DFT results

We ran r²SCAN on cleavage along the (110) plane of GaP (No. 216) (interlayer spacing 1.93 Å at the cut, mixed Ga/P termination on both faces) (remark: on a k-mesh that may miss the band edges) and found that its calculated band gap at a rigid opening of 0.15 Å is 1.86 eV, its calculated band gap at a rigid opening of 0.3 Å is 1.81 eV, its calculated band gap at a rigid opening of 0.45 Å is 1.74 eV, its calculated band gap at a rigid opening of 0.6 Å is 1.66 eV, its calculated band gap at a rigid opening of 0.8 Å is 1.52 eV and its calculated band gap at a rigid opening of 1.05 Å is 1.32 eV.
We ran r²SCAN on an ordered alloy with Al on 1 of 2 Ga sites in GaN (P63mc) (wurtzite structure, neutral GaAlN2 cell of symmetry P3m1, Al fills whole (0001) planes, in tension along [0001], other stresses relaxed) (remark: on a k-mesh that may miss the band edges) and found that its calculated bandgap between the highest occupied and lowest unoccupied states when strained 0% in tension (zero if the guest species contributes free carriers) is 3.38 eV, its calculated bandgap between the highest occupied and lowest unoccupied states when strained 1% in tension (zero if the guest species contributes free carriers) is 3.28 eV, its calculated bandgap between the highest occupied and lowest unoccupied states when strained 2.5% in tension (zero if the guest species contributes free carriers) is 3.13 eV, its calculated bandgap between the highest occupied and lowest unoccupied states when strained 5% in tension (zero if the guest species contributes free carriers) is 2.84 eV, its calculated bandgap between the highest occupied and lowest unoccupied states when strained 7.5% in tension (zero if the guest species contributes free carriers) is 2.50 eV and its calculated bandgap between the highest occupied and lowest unoccupied states when strained 10% in tension (zero if the guest species contributes free carriers) is 2.18 eV.
When Si (Fd-3m) (in uniaxial strain normal to (110), lateral lattice held) is calculated with r²SCAN (remark: on a k-mesh that may miss the band edges), the calculated band gap at 0% tensile strain is 0.80 eV, the calculated band gap at 1.2% tensile strain is 0.72 eV, the calculated band gap at 3% tensile strain is 0.58 eV, the calculated band gap at 6% tensile strain is 0.33 eV, the calculated band gap at 9% tensile strain is 0.13 eV and the calculated band gap at 12% tensile strain is 0.00 eV.
We ran PBEsol on the Σ21 (111) twist grain boundary in rock-salt MgO (remark: from thin grains and few k-points, so it can be tenths of an eV off; the two grains' band edges are offset, which narrows the gap) and found that its calculated forbidden gap is 3.75 eV.
We ran HSE06 on monoclinic ZrO2 with a (110) twin boundary (remark: from thin grains and few k-points, so it can be tenths of an eV off; the two grains' band edges are offset, which narrows the gap; a lower structure may exist) and found that its calculated forbidden gap is 5.36 eV, its highest occupied level relative to the bulk valence band maximum is 0.02 eV and its lowest unoccupied level measured from the bulk CBM is 0.19 eV.
We ran r²SCAN on SiO2 (No. 152) (α-quartz, under hydrostatic tension) (remark: on a k-mesh that may miss the band edges) and found that its calculated band gap at 0% mean linear strain is 6.62 eV, its calculated band gap at 0.8% mean linear strain is 6.53 eV, its calculated band gap at 2% mean linear strain is 6.41 eV, its calculated band gap at 3% mean linear strain is 6.28 eV, its calculated band gap at 3.5% mean linear strain is 6.21 eV and its calculated band gap at 3.8% mean linear strain is 6.18 eV.
When AlN (No. 186) (WZ structure, constant hydrostatic P = 8 GPa, (0001)[1-100] shear loading, other σij relaxed, stress and strain referenced to the unsheared crystal at P) is calculated with r²SCAN (remark: on a k-mesh that may miss the band edges), the calculated band gap at 0% shear strain is 5.25 eV, the calculated band gap at 1.4% shear strain is 5.24 eV, the calculated band gap at 3.5% shear strain is 5.20 eV, the calculated band gap at 7% shear strain is 5.07 eV, the calculated band gap at 10.5% shear strain is 4.92 eV and the calculated band gap at 14% shear strain is 4.76 eV.
We ran r²SCAN on Ge (No. 227) ((110) equi-biaxial tensile straining with free Poisson relaxation perpendicular to the plane) (remark: on a k-mesh that may miss the band edges) and found that its calculated Eg at 0% in-plane biaxial strain is 0.31 eV, its calculated Eg at 0.8% in-plane biaxial strain is 0.12 eV, its calculated Eg at 2% in-plane biaxial strain is 0.07 eV, its calculated Eg at 4% in-plane biaxial strain is 0.00 eV, its calculated Eg at 6% in-plane biaxial strain is 0.00 eV and its calculated Eg at 8% in-plane biaxial strain is 0.00 eV.